Computed values

Compound & Space group & Case & Functional & Q$_{Bader}$(Hf), q = +2 [e] \\
\hline
ordered Mg$_{0.125}$Zn$_{0.875}$Se & F-43m & Hf atom occupying a Mg lattice site ($\mathrm{Hf_{Mg}}$), an ordered alloy & r2SCAN & 2.06 \\